DFT results

crystal	symmetry	case	method	remark	result
BaMgO6TaY	No. 216	-	BEEF-vdW	-	heat of formation -2.99 eV per atom
CsRbK2Cl4	P2/m	-	rSCAN	-	strong-absorption onset (α = 10 μm⁻¹) 6.442 eV; spectral reflectance at 589 nm 5.308 %; n(589 nm) 1.599; imaginary refractive index (589 nm) 0.000; n(193 nm) 1.980; imaginary refractive index (193 nm) 0.143
alpha-tantalum hemicarbide	No. 164	+3.38% shear deformation between [1-100] and [0001]	DFT-PBEsol	doubtful: the k-mesh, or the interpolation on it, may be too coarse	density of states within about 0.2 eV of the Fermi energy 0.259 states/eV per atom
monoclinic strontium aluminate	-	biaxially strained by -1.5% in the (100) plane, cell otherwise fixed	DFT-PBEsol	doubtful	mh* (harmonic average over directions) 7.088 m_0